Simulation summary

Q: What does mBEEF give for C16H6Cl2N4 (space group P21/c, #14) (under an applied pressure of 1 GPa) (remark: doubtful: the cell may not be fully relaxed)?
A: The CBM effective mass is 2.24 m₀.